Computed values

When a Cr-for-Hf substitution in monoclinic hafnium oxide (total magnetic moment 2 μB for q = 0 and 3 μB for q = -1) is calculated with DD-r²SCAN (remark: the host also self-traps holes; such barriers missed their lab check, and real ones can be far lower), the classical hole trapping barrier from configuration-coordinate potential energy curves, defect charge -1 before capture is 0.12 eV and the hole capture barrier from Marcus theory (initial charge state -1) is 0.04 eV.